EAM (force field) run on CoNi5 (Cmmm) finished: Voigt–Reuss–Hill shear modulus = 81.68 GPa, aggregate Young's modulus Y (VRH) = 212.8 GPa, VRH Poisson's ratio = 0.303, longitudinal wave speed cL in a polycrystal = 5.691 km s⁻¹, polycrystalline transverse sound velocity = 3.027 km s⁻¹, Debye temperature (elastic) = 453.6 K
LDA+SOC run on vanadium monoselenide (P63/mmc), (0001) in-plane biaxial strain of -2.4%, no out-of-plane cell relaxation (remark: not the ground state) finished: net magnetic moment μ = 1.07 μB/atom
AM05 run on TiMnRu2 (P4/mmm) (remark: doubtful: it includes the strain energy of another functional's geometry) finished: heat of formation = -0.32 eV per atom
HSEsol run on ordered ZnS0.25Te0.75 (R3m) finished: calculated minimum direct band gap = 1.345 eV
r2SCAN meta-GGA run on VAu7 (Fm-3m), in the VRh7 lattice finished: avg. NN distance rNN = 2.678 Å, average Au-site bond length (12 nearest neighbors) = 2.678 Å
r2SCAN meta-GGA run on AlSiCN (P3m1), ε_biax = -1.5% in the (11-20) plane finished: (11-20) out-of-plane strain = 0.704 %
SevenNet-0 (machine-learned potential) run on Nb2Mo2VCr3C4 (I4mm) finished: volume per atom = 11.3 Å^3/atom
HISS run on Li4AuI2Cl (P2/m) finished: calculated bandgap energy = 2.14 eV
PET-OMAD-S (machine-learned potential) run on ordered Sn0.2Si0.2Ge0.6 (C2/m) finished: heat of formation = 0.04 eV per atom
LAK run on ordered Nb0.5Ta0.5W2 (Cmmm) finished: volume per atom = 17.0 Å^3/atom
HSE06 hybrid DFT run on Ga2Al2N3P (P3m1), +0.8% biaxial strain in the (0001) plane finished: volume per atom = 12.9 Å^3/atom
PET-MAD-S 1.6 (machine-learned potential) run on SiSSe (Cc) finished: heat of formation = -0.63 eV per atom
HSE06 hybrid DFT run on BaB2GeO6 (R-3), uniaxial strain ε = -1.5% along [0001] finished: calculated minimum direct band gap = 6.239 eV
rVV10 run on InSbS3 (C2/m), ε_biax = +0.5% in the (100) plane finished: volume per atom = 25.5 Å^3/atom
optB86b-vdW run on Rb4AuBr3 (Cmmm) (remark: doubtful: it includes the strain energy of another functional's geometry) finished: heat of formation = -1.57 eV per atom
WC run on ZrTiAgIn (P4mm), in the ZrTiCuIn lattice (remark: doubtful) finished: average band velocity magnitude at EF = 3.254 10⁵ m/s